First-principles data

| compound | space group | system | functional | electron band mass [m_0] |
|---|---|---|---|---|
| cubic BaZrO<sub>3</sub> | #221 | -3% biaxial strain in (110), no Poisson relaxation | r²SCAN | 0.49 |
| orthorhombic BeSiN<sub>2</sub> | #33 | (001) biaxial strain, ε = -1.5% | r²SCAN | 0.47 |
| CsNa2AgO2 | I4/mmm | - | MS0 | 0.61 |
| zircon-type YbAsO<sub>4</sub> | - | uniaxially strained by +3% along [001], zero transverse strain | MS0 | 0.41 |